Within BEEF-vdW, NiPdRu₂Sn₄Ta₄ (I4̄) (remark: doubtful: it includes the strain energy of another functional's geometry) is found to have a formation energy from the elements of -0.1 eV atom⁻¹. Within OFR2, CRu₃Zr (Pm3̄m) is found to have an electronic DOS in a window of about ±0.4 eV centered on the Fermi energy of 0.340 states/eV per atom. Within PET-MAD-S 1.6 (machine-learned potential), the point defect Nb(Hf) (site 1 of 2) in ordered Hf₀.₇₅Zr₀.₂₅C (P4/mmm) (substituted fraction x = 1/12) is found to have a substitutional energy of 0.6 eV. Within EV93, the (010) surface of FeAsTe (P21/c) (9.1 Å film) is found to have an EA of 4.5 eV. Within DFT (PBEsol), the Pd₇Pt₃(100) surface (C2/m) (slab thickness = 13.7 Å) is found to have an E_surf of 2.2 J m⁻². Within r2SCAN+SOC, the Al₃Mg₃RhSi₂(101̄0) surface (P6̄2m) (slab thickness = 17.4 Å) is found to have an electronic DOS in a window of about ±0.2 eV centered on the Fermi energy of 0.323 states/eV per atom. Within DFT-LDA, the (110) surface of half-Heusler NiMnSb (F-43m) (8.2 Å film) is found to have an electronic DOS in a window of about ±0.2 eV centered on the Fermi energy of 0.461 states/eV per atom, a degree of spin polarisation around E_F of 28.14 % and a maximum local spin moment of 3.904 μ_B. Within HSE03, B₂Ba₂CdO₆ (C2/m) is found to have a calculated band gap of 4.7 eV. A neutral Ti vacancy (12-fold site) in Ti6CuGa2 (P-62m) (27-atom cell) was studied in HSE12s, where its electronic DOS in a window of about ±0.4 eV centered on the Fermi energy equals 0.809 states/eV per atom. The point defect V(Sb) (q = 0) (site 4 of 4) in Al₅GaSb₆ (Pmm2) (pure-element reservoirs, 48-atom supercell) was studied in DFT-LDA (remark: doubtful: it includes the strain energy of another functional's geometry), where its defect formation enthalpy ΔH_f equals 3.5 eV. Within r2SCAN meta-GGA, the point defect Ag(Rh) in Al₅Rh (I4/mcm) (25% Ag-doped) is found to have a cell length a of 6.410 angstrom, a lattice parameter c of 9.788 angstrom, a mean distance between the dopant and its 10 nearest neighbours of 2.683 angstrom and a volumetric strain based on volume per atom of 1.965 %. Within HSE06 hybrid DFT, the Ba₂PdSe(112̄0) surface (R3̄m) (slab thickness = 6.8 Å) is found to have a calculated band gap of 0.6 eV. Within DFT-LDA, Mg₃Sr₄ (I4/mmm) is found to have a min. optical phonon freq. at Γ (imag. as negative) of 48.02 1/cm. Ag₆Pt₅ (C2/m) was studied in EAM (force field), where its min. optical phonon freq. at Γ (imag. as negative) equals 49.32 1/cm. Within r2SCAN+D3(BJ), KNaSe₂Zn (C2/c) is found to have a volume of 27 Å³/atom. Within BEEF-vdW, the CoGaGe(110) surface (F4̄3m) (slab thickness = 11.8 Å) is found to have a work function of 4.8 eV.